First-principles data

Formula & Space group & Case & Method & Index of refraction at λ = 589 nm (if hν is below the direct bandgap) & Birefringence Δn at 589 nm for a photon energy below the direct gap \\
\hline
GaAlSiO5 & P-1 & gap: G0W0, wavelength: 589, thickness: 500 & r2SCAN with independent particles and G0W0's gap, at 589 nm & 1.69 & 0.026 \\
MgO & - & gap: G0W0, wavelength: 589, thickness: 500 & r2SCAN with independent particles and G0W0's gap, at 589 nm & 1.64 & 0.000 \\
RbKBi2O6 & R3 & gap: HSE06, wavelength: 589, thickness: 500 & r2SCAN with independent particles and HSE06's gap, at 589 nm & 2.06 & 0.098 \\
Li4Re4O7SF16 & Pm & gap: HSE06, wavelength: 589, thickness: 500 & r2SCAN with independent particles and HSE06's gap, at 589 nm & 1.97 & 0.227 \\